Within DD-PBE0 on HSE06 geometries, tungsten substituting for hafnium complexed with sulfur substituting for oxygen in baddeleyite-type HfO$_2$ (charge -1, spin 3/2, on the O site with 3 Hf at a mean 2.08 Å, about C1 symmetry, nucleus: Hf with 7 O at 2.05 to 2.31 Å, 3.13 Å from the atom with the most spin) is found to have a net unpaired spin inside the atomic Voronoi polyhedron of 0.006 electrons.

Within r²SCAN on HSE06 geometries, Se on Si's site next to interstitial H in diamond cubic Si (space group Fd-3m) (charge 0, spin 1/2, about C3v symmetry, nucleus: Se with 3 Si at 2.45 Å, part of the defect, 2.45 Å from the atom with the most spin) (remark: the cell is far too small for this state) is found to have a net unpaired spin inside the atomic Voronoi polyhedron of 0.037 electrons.

Beryllium substituting for silicon in 3C-SiC (space group F-43m, No. 216) (3C polytype, charge -1, spin 1/2, about C3v symmetry, nucleus: Si with 4 C at 1.86 to 1.90 Å, 1.86 Å from the atom with the most spin, mean of 3 alike) was studied in DD-PBE0 on HSE06 geometries, where its net unpaired spin inside the atomic Voronoi polyhedron equals 0.006 electrons.

Within r²SCAN on HSE06 geometries, a vacant zirconium site complexed with tungsten substituting for hafnium in Hf1 O4 Zr1 (space group Pc, No. 7) (polar orthorhombic phase, Hf and Zr in alternate (001) planes, charge -3, spin 1/2, about C1 symmetry, nucleus: Zr with 7 O at 2.03 to 2.26 Å, 3.75 Å from the atom with the most spin) is found to have a net unpaired spin inside the atomic Voronoi polyhedron of 0.011 electrons.

Ni on La's site in hexagonal La2O3 (space group P-3m1) (charge -2, spin 1/2, about C1 symmetry, nucleus: La with 7 O at 2.37 to 2.75 Å, 4.63 Å from the atom with the most spin) was studied in r²SCAN on HSE06 geometries, where its net unpaired spin inside the atomic Voronoi polyhedron equals 0.004 electrons.

Within r²SCAN on HSE06 geometries, a substitutional sulfur dopant complexed with a substitutional bismuth dopant in Ge (at the measured lattice, charge 0, spin 1/2, about Cs symmetry, nucleus: Ge with 3 Ge at 2.44 to 2.47 Å and 1 S at 2.67 Å, with the most spin) (remark: this charge is never the stable one; sensitive to the k-mesh) is found to have a net unpaired spin inside the atomic Voronoi polyhedron of 0.346 electrons.

Within HSE06, Cl on O's site next to Nb on Zr's site in monoclinic ZrO2 (space group P21/c) (charge -1, spin 1/2, on the O site with 3 Zr at a mean 2.09 Å, about C1 symmetry, nucleus: Zr with 7 O at 2.06 to 2.30 Å, 3.4 Å from the atom with the most spin) is found to have a net unpaired spin inside the atomic Voronoi polyhedron of 0.001 electrons, an integrated s spin density inside the atomic PAW sphere of 0.001 electrons and a d-orbital spin population in the atom's PAW sphere of 0.001 electrons.

Within PBEsol on HSE06 geometries, a vacant oxygen site complexed with zirconium substituting for yttrium in bixbyite Y$_2$O$_3$ (charge 0, spin 1/2, on the Y site with 6 O at a mean 2.28 Å, about C1 symmetry, nucleus: Y with 5 O at 2.23 to 2.32 Å, 4.3 Å from the atom with the most spin) is found to have a net unpaired spin inside the atomic Voronoi polyhedron of 0.095 electrons.